First-principles data

We ran r²SCAN on monoclinic ordered CuGaTe1.5Se0.5 (C2) and found that its bulk elastic modulus is 58 GPa.
We ran r²SCAN on BaIn2Ge2 (P-3m1) and found that its bulk elastic modulus is 46 GPa.
When rhombohedral HfTa3C4 (hafnium tantalum carbide) (R-3m) is calculated with r²SCAN, the bulk elastic modulus is 316 GPa.
We ran r²SCAN+rVV10 on hexagonal CaIn2P2 (calcium indium phosphide) (P6_3/mmc) and found that its bulk elastic modulus is 62 GPa.